[a mean-field microkinetic model on rev-vdW-DF2 (worse than guessing on published processes)] thermal atomic layer deposition of TaSi2 from TaI5 followed by SiH3CH3 on the Si-terminated TaSi2(10-12) surface, doses: 10 Pa for 2 s then 100 Pa for 10 s, with 5 s purges (remark: this model missed its lab check; growth from the precursor alone may be false; saturation is unsure, as dense layers rebuild the surface; no growth of TaSi2, with solid TaC favoured; that may be false, as this functional puts deposition too far uphill): net growth per cycle (GPC) of Si at 100 °C = 0.00 atoms/nm², net growth per cycle (GPC) of Ta at 100 °C = 0.00 atoms/nm²
[a mean-field microkinetic model on r²SCAN+rVV10//rev-vdW-DF2 (worse than guessing on published processes)] thermal ALD of WSi2 on Si-terminated tetragonal WSi2(112) using WO2Cl2 and then SiH2Cl2, doses: 10 Pa for 2 s then 100 Pa for 10 s, with 5 s purges (remark: this model missed its lab check; some by-products' volatility is assumed; saturation is unsure, as dense layers rebuild the surface; no growth of WSi2, with solid SiO2 favoured; that may be false, as this functional puts deposition too far uphill): net growth per cycle (GPC) of Si at 100 °C = 0.00 atoms/nm², net growth per cycle (GPC) of W at 100 °C = 0.00 atoms/nm², net growth per cycle (GPC) of Si at 200 °C = 0.00 atoms/nm², net growth per cycle (GPC) of W at 200 °C = 0.00 atoms/nm²